Computed values

- reaction Ru(CH2CHCHCH2)(PhEt)* → Ru(cyclo[C(CHCH3)CHCHCHCHCH])(CH2CHCHCH2)* + H* on Ru(10-11), PhEt: ethylbenzene: rev-vdW-DF2 imaginary frequency of the transition state (magnitude, rigid slab) 948 1/cm, net adsorbate charge at the transition state from Bader analysis -0.85 e, zero-point energy correction to the forward activation energy -0.19 eV